First-principles data

1. fluorinated monoclinic HfO₂(001) with 7.6 bridging F per nm², then modified by replacing O with 2 F at 0.9 per nm², recoil ejection of HfF4 from the surface, kick along the outward normal to the group HfF4 as a whole with ligands that it shared with its neighbours, which has 3 Hf-O and 3 F-Hf bonds to the surface and whose Hf lies 1.70 Å below the highest atom, 1.06 nm² cell at 0 K: PBEsol on r²SCAN geometries (remark: not checked against measurements) frozen-geometry removal energy E_rem of neutral HfF₄ 10.69 eV
2. pristine Al(110) after an uptake of 26.7 F atoms nm⁻², recoil ejection of F from the surface, kick along the outward normal to the F atom, which has 2 F-Al bonds to the surface and is outermost, 0.90 nm² cell at 0 K: RPBE on r²SCAN geometries (remark: the same calculation in r2SCAN missed its lab check on differences between elements' cohesive energies) frozen-geometry removal energy E_rem of neutral F 7.26 eV